Simulation summary

Compound, System, Method, Remark, Theoretical tensile strength from the maximum of the normal stress–strain curve [GPa]
Co substituting for Cu at the Σ5 (310)[001] symmetric tilt grain boundary in fcc Cu, "one Co atom per 0.20 nm² of boundary, pulled along its normal at 0 K with the lateral lattice held, 40-site bicrystal 3.6 Å across at its narrowest with boundaries 12 Å apart", RPBE, "not checked against measurements; less sure, as a step didn't converge; a rearranged structure's, as it gave way in part first, so it may depend much on the loading steps; usually a few % past an instability", 13.4